gallium nitride, nitrogen-site vacancy next to manganese replacing gallium, charge +3, spin 2, about Cs symmetry, nucleus: Ga with 4 N at 1.92 to 1.99 Å, 3.13 Å from the atom with the most spin, mean of 2 alike by DD-PBE0 on HSE06 geometries (remark: the isotropic part lacks core polarization) => isotropic hf interaction constant a of ⁶⁹Ga 9.31 MHz, dipolar hyperfine coupling T(⁶⁹Ga) (A∥ = A_iso + 2T) 0.67 MHz